Calculated properties

r2SCAN meta-GGA predicts that the 121Sb Mössbauer spectrum of NaFe4Sb12 (space group Im-3) has an antimony isomer shift referenced to InSb of -0.74 mm/s, a Sb quadrupole coupling constant of 8.03 mm/s, an electric field gradient (EFG) Vzz at antimony nuclei of -18.3 ×10²¹ V/m² and an EFG asymmetry parameter η at the Sb site of 0.52.

r2SCAN meta-GGA predicts that 121Sb Mössbauer spectroscopy of tetragonal Hf₂NiRuSb₂ (space group I4̄2d) has an antimony isomer shift referenced to InSb of 2.82 mm/s, a Sb quadrupole coupling constant of 3.03 mm/s, an electric field gradient (EFG) Vzz at antimony nuclei of 6.92 ×10²¹ V/m² and an EFG asymmetry parameter η at the Sb site of 0.99.